DFT results

glassy boron silicon oxide (Si/(B+Si) = 0.39) was studied in DFT-r2SCAN (remark: a learned potential made the glass), where its zero-frequency dielectric constant equals 3.493.
Within DFT-r2SCAN, glassy IZO (Zn:In = 61:39) (remark: a learned potential made the glass) is found to have a zero-frequency dielectric constant of 14.534.
Within DFT-r2SCAN, glassy IGTO (In:Ga:Sn = 78:17:5) (remark: a learned potential made the glass) is found to have a zero-frequency dielectric constant of 15.021.
glassy gallium zinc tin oxide (Zn/(Ga+Zn+Sn) = 0.34, Sn/(Ga+Zn+Sn) = 0.14) was studied in DFT-r2SCAN (remark: a learned potential made the glass), where its zero-frequency dielectric constant equals 13.623.
glassy hafnium lutetium silicon oxide (Lu/(Hf+Lu+Si) = 0.29, Si/(Hf+Lu+Si) = 0.1) was studied in DFT-r2SCAN (remark: a learned potential made the glass), where its zero-frequency dielectric constant equals 15.577.
glassy Se-Ge (33 at.% Ge, balance Se) was studied in DFT-r2SCAN (remark: a learned potential made the glass), where its zero-frequency dielectric constant equals 8.451.
Within DFT-r2SCAN, glassy titanium lanthanum bismuth lead oxide (La/(Ti+La+Bi+Pb) = 0.28, Bi/(Ti+La+Bi+Pb) = 0.09, Pb/(Ti+La+Bi+Pb) = 0.06) (remark: a learned potential made the glass) is found to have a zero-frequency dielectric constant of 25.827.
Within DFT-r2SCAN, amorphous Ta62Hf28Zr10 oxide (remark: a learned potential made the glass) is found to have a zero-frequency dielectric constant of 17.888.
amorphous Hf75Si13Ge12 oxide was studied in DFT-r2SCAN (remark: a learned potential made the glass), where its zero-frequency dielectric constant equals 13.641.
glassy AlHfON (34.9 at.% Al, 7.7 at.% Hf, 36.7 at.% O and 20.7 at.% N) was studied in DFT-r2SCAN (remark: a learned potential made the glass), where its zero-frequency dielectric constant equals 11.278.
Within DFT-r2SCAN, glassy ITZO (Sn:Zn:In = 35:35:30) (remark: a learned potential made the glass) is found to have a zero-frequency dielectric constant of 14.730.
glassy titanium aluminum tellurium oxide (Te/(Ti+Al+Te) = 0.3, Al/(Ti+Al+Te) = 0.2) was studied in DFT-r2SCAN (remark: a learned potential made the glass), where its zero-frequency dielectric constant equals 20.667.